rev-vdW-DF2 predicts that the reaction Al(CH3)* → Al* + CH3* on Rh(100) (remark: this method missed its lab check) has a barrier height from the adsorbed reactant to the transition state of 0.61 eV. rev-vdW-DF2 gives Ru(acac)2(CO)₂* -> Ru(acac)2(CO)* + CO* on Ru(10-15), B precoverage 10.6 per nm² (1.69 nm² cell, acac: acetylacetonate) (remark: this method missed its lab check on clean surfaces' barriers; the surface itself rearranges; the search may have missed a lower arrangement of the layer; DFT didn't follow the whole path) a barrier height from the adsorbed reactant to the transition state of 0.77 eV and a transition-state energy relative to the gas-phase reactant of -2.11 eV.